Computed values

With r2SCAN, we obtain for Sb incorporated on the Si sublattice (Sb_Si) in β-Si₃N₄ (defect charge of -1) an avg. Bader charge (3 N sites, 1.8 Å from defect center) of -2.09 e, a Bader atomic charge at a single N site (distance to defect centre: 2.6 Å) of -2.21 e, a Bader atomic charge at a single N site (distance to defect centre: 2.9 Å) of -2.30 e, an avg. Bader charge (4 Si sites, 2.9 Å from defect center) of 3.08 e, an avg. Bader charge (2 Si sites, 3.0 Å from defect center) of 3.08 e and a Bader atomic charge at a single N site (distance to defect centre: 3.6 Å) of -2.31 e.